First-principles data

Calculations on the gas-phase reaction FeCp2 + HF → FeCpF + CpH with ωB97M-V//PBE0-D3(BJ) (remark: not checked against measurements; unsure, as CCSD(T) disagrees) yield a reaction Gibbs free energy at 500 K and 1 bar of 17 kJ/mol and a reaction Gibbs free energy at 700 K and 1 bar of -3 kJ/mol.
Calculations on Y2O3 in Ia-3 (bixbyite-type structure, in tension along [100], other stresses relaxed) with DFT-r2SCAN (remark: past the first instability in r2SCAN) yield an energy relative to the unstrained structure at 20% tensile strain of 312.3 meV atom⁻¹, an energy relative to the unstrained structure at 20.6% tensile strain of 331.8 meV atom⁻¹, an energy relative to the unstrained structure at 21.2% tensile strain of 352.0 meV atom⁻¹, an energy relative to the unstrained structure at 22.5% tensile strain of 392.0 meV atom⁻¹, an energy relative to the unstrained structure at 23.1% tensile strain of 411.6 meV atom⁻¹ and an energy relative to the unstrained structure at 23.8% tensile strain of 430.3 meV atom⁻¹.
Calculations on single I atom on the Ru(0001) surface bearing 1.9 CH3C5H4 per nm² (1.59 nm² cell) with rev-vdW-DF2 yield a shortest I-Ru distance (adsorbate I, surface Ru) of 2.75 Å.
Calculations on the Ge_Si–Vac_Si center in 3C-SiC (in the lowest form on its migration path) with DFT-HSE06 (remark: a rival form or path lies close; not checked against measurements) yield an Ω_rel for q = -1 with EF at the valence-band maximum of 5.5 Å³ and a charge-state -1 relaxation volume, Fermi level pinned to the conduction band edge of 5.9 Å³.
Calculations on Ag on Zr's site in HfZrO4 in P21 (an ordered alloy) with DFT-HSE06 yield a q_max (stable charge states) of 1 e and a lowest charge state that is stable of -3 e.
With DFT-HSE06, we obtain for the Ca_Ga–Zn_Ga center in beta-Ga2O3 in C2/m (in its lowest form at each charge) (remark: not checked against measurements) an Ω_rel for q = -1 with EF at the valence-band maximum of 16.0 Å³ and a charge-state -1 relaxation volume, Fermi level pinned to the conduction band edge of 8.5 Å³.
With r2SCAN+rVV10, we obtain for the reaction In-O + H2 → In-H + H-O of one molecule with one In-O bond in a-InGaZnO4 (at one 2.18 Å bond picked as typical, with the attacked In bonded to 5 O, and the leaving O to 1 Ga, 1 Zn and 1 In at angles of 114° and 126° to the bond) (remark: this method missed its lab check on reaction energies; a learned potential made the glass; other bonds change too; the search is unsure in glasses with a metal; reducing the cations instead may be far more favourable) a ΔE_rxn (vs. free molecule + empty glass, negative = favourable) of 1.12 eV.
With DFT-r2SCAN, we obtain for a Zn atom (bonded to 4 O at 1.87 to 2.10 Å) in amorphous Ga-Zn oxide (Ga:Zn = 2:1) (defect-free, quenched sample 7) (remark: such values missed their lab check; a learned potential made the glass) a QCC C_Q for Zn-67 of -23.9 MHz and a quadrupole asymmetry parameter η of 0.72.
With r2SCAN+rVV10//rev-vdW-DF2, we obtain for Al(C2H5)(acac)* → Al(C2H5)* + acac* on RuAl(110) (Al/Ru termination) (acac: acetylacetonate) (remark: this method puts whole depositions too far uphill; the slab's lower magnetic state isn't used) a ΔrE for separately adsorbed species of 0.62 eV.
With DFT-HSE06, we obtain for Ge on Al's site next to N on O's site in alpha-Al2O3 in R-3c (charge -1, spin 1/2, about C1 symmetry, nucleus: O with 3 Al at 1.81 to 1.94 Å and 1 Ge at 2.20 Å, 2.2 Å from the atom with the most spin) (remark: this charge is never the stable one) a ¹⁷O principal hyperfine coupling constant (smallest in magnitude) of -38.6 MHz, an oxygen-17 hyperfine interaction tensor eigenvalue with the middle absolute value of -38.6 MHz, a ¹⁷O HFC principal value Aii (greatest in magnitude) of -64.0 MHz and a core-polarization contribution to the ¹⁷O isotropic hyperfine coupling constant of 6.10 MHz.
Calculations on an O atom (bonded to 1 Ga and 2 Zn; 3.69 Å from the defect) at an O vacancy (charge 0; the missing O was bonded to 1 Ga and 3 Zn; nearest metals Ga at 1.6 Å, Zn at 1.7 Å, Zn at 2.6 Å, Zn at 2.8 Å and Ga at 3.2 Å) in amorphous Ga-Zn oxide (Ga:Zn = 1:5) with LAK on r2SCAN geometries (remark: such values missed their lab check; a learned potential made the glass) yield an electric quadrupole coupling constant C_Q of the O-17 nucleus of 3.62 MHz.
With DFT-HSE06, we obtain for interstitial-type Ga defect near the boundary of non-crystalline HfO2 on non-crystalline InGaZn4O7 (6.8 Å into the amorphous InGaZn4O7 from interface 1, bonded to 5 O at charge +3) (remark: one site in one model; the defect moves or rebonds away from this site) a M_tot (spin) for charge state +3 of 0.00 μ_B, a shortest bond length of the Ga atom, to O, charge state +3 of 1.882 Å and a net atomic charge on the Ga atom from IAO population analysis, charge state +3 of 1.05 e.